At the the relaxation of a second structure type (r²SCAN) level, ZrNH (P-62m) shows an uncorrected DFT energy gap in the ZrBeSi structure type of 1.51 eV.